DFT results

Crystal	Space group	Functional	Remark	Result
monoclinic Ag2CdGeS3Te	Pc, #7	r²SCAN	-	electron effective mass 0.15 m₀
cubic NbV4Co	F-43m, #216	r²SCAN	doubtful	average volume per atom 14.1 Å3/atom